Simulation summary

PBEsol+SOC gives the intermetallic Co2Pt (100) surface [Pnma] (5.1 Å slab) a work function of 4.85 eV. r²SCAN predicts that a neutral H interstitial in CaPdIn [P31m] (27-atom cell) has a density of states within about 0.4 eV of the Fermi level of 0.482 states/eV per atom. optB88-vdW gives YB4 (yttrium boride) [P4/mbm] (remark: doubtful: it includes the strain energy of another functional's geometry) a formation energy of -0.66 eV/atom. In experiments on it, the formation enthalpy is -261.7 kJ/mol (UB4 type, 298 K, reaction calorimetry with Pt). optB88-vdW predicts that a (100) slab of CaPdPtGe2 (calcium palladium platinum germanide) [I-4m2] (4.3 Å slab) has a density of states within about 0.2 eV of the Fermi level of 0.670 states/eV per atom. HSE gives a (11-20) slab of CaTiSb2 (calcium titanium antimonide) [R3m] (4.0 Å slab) (remark: doubtful: this k-mesh is coarse for a metal) an ionization potential of 4.68 eV. GGA-PBEsol predicts that LiGaS2 [I-42d] (remark: doubtful) has a mean distance to the nearest neighbour of 2.329 Å, a lattice constant c of 10.29 Å and a mean distance from Ga to its 4 nearest neighbours of 2.299 Å. r²SCAN gives the (100) surface of CaPdZn2Ge [Imm2] (8.3 Å film) a work function of 3.46 eV. HSE gives Sn substituting for Bi in MnBiNbO5 [P1] (1 in 4) a calculated widest gap near the Fermi level of 2.585 eV, a calculated gap between filled and empty levels of 2.585 eV, a net spin moment of the cell of 1 μB and a largest spin moment on one atom of 4.372 μB.